Rh2In3 intermetallic (space group P-3m1, no. 164) by TASK => DOS within ~0.2 eV of E_F 0.566 states/eV per atom
CrRu3 intermetallic (space group P-6m2, no. 187) by r²SCAN => DOS within ~0.2 eV of E_F 0.939 states/eV per atom, ⟨v_F⟩ 4.545 10⁵ m/s